DFT results

transition-state theory on optB88-vdW//r²SCAN+rVV10 (no better than guessing on published processes) gives the initial uptake of MoCl5 after the inhibitor 3-hexyne (100 Pa; a full layer wherever it stays) on natively oxidised molybdenum (modelled by amorphous MoO3 with 4.1 OH per square nanometre) against amorphous SiO2 with 4.1 OH per square nanometre (precursor pressure of 10 Pa) (remark: r2SCAN+rVV10 missed its lab check on sticking probabilities; first steps on ideal surfaces, not a film's selectivity; one patch of a glass that a learned potential made; the limits are for a further step that takes 1 s or no time; the slab has a lower form; this approach missed its lab check on selectivity; uptake on SiO2 may be too low; uptake on oxidised Mo is rough) a lower end of the estimated range of log10 of the oxidised Mo versus SiO2 uptake-rate ratio at 250 °C of -1.5, a lower end of the estimated range of log10 of the oxidised Mo versus SiO2 uptake-rate ratio at 400 °C of -1.6, a lower end of the estimated range of log10 of the oxidised Mo versus SiO2 uptake-rate ratio at 550 °C of -1.4, an upper limit of the common logarithm of the ratio of the uptake rate on oxidized molybdenum to that on SiO2 at 250 °C of 0.0, an upper limit of the common logarithm of the ratio of the uptake rate on oxidized molybdenum to that on SiO2 at 400 °C of 0.4 and an upper limit of the common logarithm of the ratio of the uptake rate on oxidized molybdenum to that on SiO2 at 550 °C of 0.7.